Within r2SCAN+rVV10, BaZnCl4 [I41/a] (temperature: 300) is found to have a r2SCAN-BTE phonon thermal conductivity at 300 K, maximised over all directions of 1.07 W/(m K), an average lattice thermal conductivity κL at 300 K without isotope scattering (Boltzmann transport equation, r2SCAN) of 1.00 W/(m K), a 4ph scattering rate Γ_4ph normalised by the total rate for heat-carrying modes at 300 K (BTE with r2SCAN force constants) of 17.0 %, a MFP below which phonons contribute 50% of κ_lat at 300 K (r²SCAN, BTE) of 16.7 nm, a phononic thermal conductivity κph parallel to the crystallographic a axis at 300 K from the BTE at the r2SCAN level of 1.07 W/(m K) and a b-axis κl at T = 300 K obtained by solving the BTE with the r²SCAN functional of 1.07 W/(m K).
ordered Mg0.5Cd0.5Se [I-42d] (temperature: 300) was studied in r2SCAN+rVV10, where its r2SCAN-BTE phonon thermal conductivity at 300 K, maximised over all directions equals 5.18 W/(m K), its average lattice thermal conductivity κL at 300 K without isotope scattering (Boltzmann transport equation, r2SCAN) equals 5.30 W/(m K), its 4ph scattering rate Γ_4ph normalised by the total rate for heat-carrying modes at 300 K (BTE with r2SCAN force constants) equals 19.4 %, its MFP below which phonons contribute 50% of κ_lat at 300 K (r²SCAN, BTE) equals 123.5 nm, its phononic thermal conductivity κph parallel to the crystallographic a axis at 300 K from the BTE at the r2SCAN level equals 5.18 W/(m K) and its b-axis κl at T = 300 K obtained by solving the BTE with the r²SCAN functional equals 5.18 W/(m K).